Within GGA-PBEsol, KAsO₂ in Pbcm (biaxial ε∥ = +1%, (100) plane) is found to have a lowest optical phonon frequency at Γ (imaginary shown as negative) of 38.87 cm-1, a ⟨ε∞⟩ of 3.220 and a direction-averaged n(0) of 1.794. ordered Ta₀.₅Nb₀.₅N in P-6m2 was studied in PET-OMat-S (machine-learned potential), where its lowest optical phonon frequency at Γ (imaginary shown as negative) equals 103.4 cm-1. Within MACE-MPA-0 (machine-learned potential), CuPt-ordered Ga₀.₅Al₀.₅As (pressure: 1 GPa) is found to have a lowest optical phonon frequency at Γ (imaginary shown as negative) of 71.16 cm-1. Re₃Mn₃In₂C₂ in P4mm was studied in SevenNet-l3i5 (machine-learned potential) (remark: not the ground state), where its lowest optical phonon frequency at Γ (imaginary shown as negative) equals -45.09 cm-1.